Calculated properties

PW91 gives V₃InO₆ (space group R3) a net magnetic moment μ of 0.20 μ_B/atom. r2SCAN meta-GGA gives V₂CN (space group P4/mmm) (in the unit cell of Ti₂CN) (remark: doubtful) a net magnetic moment μ of 0.14 μ_B/atom. DFT (PBE) gives InCrO₃ (space group R3c) (biaxially strained by +1% in the (101̄0) plane) a net magnetic moment μ of 0.60 μ_B/atom. r2SCAN meta-GGA gives Sr₂NiAsO₆ (space group Fm3̄m) a net magnetic moment μ of 0.00 μ_B/atom. r2SCAN meta-GGA predicts that Pd₄Co₂Si₃ (space group Amm2) (magnetic moments reversed on every other (010) plane) has a net magnetic moment μ of 0.00 μ_B/atom. DFT-LDA gives TiBrCl (space group Fddd) a net magnetic moment μ of 0.67 μ_B/atom. DFT (PBE) gives TaAgCo₂ (space group P4/mmm) (in the unit cell of TaRuCo₂) a net magnetic moment μ of 0.00 μ_B/atom. DFT (PBEsol) gives CoNi₄Cu₅ (space group P6̄m2) (biaxially strained by -3% in the (0001) plane) a net magnetic moment μ of 0.15 μ_B/atom. WC predicts that PtPd4CoSi3 (space group Pm) (+6.75% shear strain between [001] and [010]) has a net magnetic moment μ of 0.09 μ_B/atom. HSE06 hybrid DFT gives VSn2S6 (space group P-3m1) (+1.5% uniaxial strain along [0001]) a net magnetic moment μ of 0.11 μ_B/atom. PBE+U predicts that olivine-type CaMnSiO₄ has a net magnetic moment μ of 0.00 μ_B/atom. DFT-LDA gives Mn₂CoNi (space group Fm3̄m) (pressurized to 6 GPa) a net magnetic moment μ of 1.91 μ_B/atom.